Calculated properties

| compound | symmetry | method | remark | result |
|---|---|---|---|---|
| LuSc$_3$B$_8$ | P6/mmm, #191 | r²SCAN+SOC | - | heat of formation -0.88 eV per atom |
| Rb$_2$KCl$_3$ | P-3m1, #164 | DFT (r2SCAN) | - | mean atomic volume 34.4 A^3/atom |
| Ta$_2$Nb$_2$As$_5$P$_3$ | P1, #1 | r²SCAN+rVV10+SOC | doubtful: it includes the strain energy of another functional's geometry | ΔE$_{mix}$ vs. Cm TaNbAs$_4$ and Cm TaNbP$_4$ 20.31 meV per atom |
| HfZr$_2$CN$_2$ | I4mm, #107 | DFT (PBEsol) | - | heat of formation -1.63 eV per atom |